First-principles data

Calculations on Al₄SnSiTe₂ (space group I4̄) with LDA (remark: without LO-TO splitting) yield an ω_max(Γ) of 432 1/cm.
Calculations on MgCd₂S₃ (space group P3m1) ((0001) biaxial strain, ε_∥ = -3%, ε_⊥ = 0) with HISS yield a theoretical bandgap of 3.0 eV.
Calculations on Pd₇Tl (space group I4/mmm) with PBEsol yield a density of states N(E) averaged over approximately E_F ± 0.2 eV of 1.370 states/eV per atom, a shear modulus (VRH average) of 46.47 GPa, a Hill-averaged Young's modulus of 128.6 GPa, an elastic tensor component C11 of 215.2 GPa, an elastic tensor component C12 of 172.2 GPa and an elastic tensor component C13 of 166.3 GPa.
Calculations on Ga₂AlPSb₂ (space group P3m1) (uniaxial strain ε = +0.75% along [11̄00]) with r2SCAN yield a density of states N(E) averaged over approximately E_F ± 0.2 eV of 0.027 states/eV per atom, an energy relative to the unstrained structure of 0.425 meV per atom and a uniaxial stress (+ tensile, − compressive) of 0.690 GPa.
With PET-OMat-S (machine-learned potential), we obtain for tristrontium dibismuthide (space group R3̄) an elastic tensor component C44 of 15.15 GPa, a Hill-averaged Poisson ratio of 0.248, a v_L (polycrystal) of 2.867 km s⁻¹, a S-wave velocity of the polycrystalline material of 1.659 km s⁻¹ and a θ_D from the mean sound velocity of 158.8 K.
With r2SCAN, we obtain for CaAuSi (space group P-6m2) a volumetric mass density of 6.862 g/cc, an average nearest-neighbor distance ⟨d_NN⟩ of 2.722 Å, a unit-cell parameter a of 4.311 Å, a cell length c of 3.986 Å and a Ca-site bond length averaged over the 12 nearest neighbours of 3.189 Å.
Calculations on Ti₂WCu (space group P4/mmm) with PET-OMat-S (machine-learned potential) yield a shear modulus (VRH average) of 44.77 GPa, a Hill-averaged Young's modulus of 121.6 GPa, an elastic tensor component C11 of 202.8 GPa, an elastic tensor component C12 of 142.4 GPa, an elastic tensor component C13 of 101.4 GPa and an elastic tensor component C33 of 195.9 GPa.
With optB86b-vdW, we obtain for Y₂NiAuC (space group P4/mmm) a formation enthalpy of -0.6 eV atom⁻¹.
With r2SCAN, we obtain for niobium gallium carbide MAX phase (space group P6₃/mmc) (-1.5% equibiaxial strain in (0001)) a theoretical bandgap of 0.0 eV.
With PBEsol, we obtain for LiAuS (space group Cmcm) a S-wave velocity of the polycrystalline material of 1.175 km s⁻¹ and a θ_D from the mean sound velocity of 147.6 K.
Calculations on Pd₇Pb (space group I4/mmm) with r²SCAN+SOC yield an atomic volume of 16 Å^3/atom.
With r2SCAN, we obtain for HfNb₅Pd₂ (space group Immm) ((100) biaxial strain, ε_∥ = +2%, ε_⊥ = 0) (remark: without LO-TO splitting) an ω_max(Γ) of 206 1/cm.